wurtzite gallium nitride [P6₃mc, no. 186], magnesium-on-gallium substitution neighboring an iron-on-gallium substitution (Mg_Ga–Fe_Ga), charge -1, spin 5/2, about Cs symmetry, nucleus: Ga with 4 N at 1.91 to 1.96 Å, 3.21 Å from the atom with the most spin, mean of 2 alike by r²SCAN on HSE06 geometries (remark: the isotropic part lacks core polarization; in a test radical the isotropic part was over 25% off the all-electron value) → isotropic ⁶⁹Ga hyperfine coupling a 7.77 MHz, axial ⁶⁹Ga hyperfine coupling b (A∥ = a + 2b) 0.91 MHz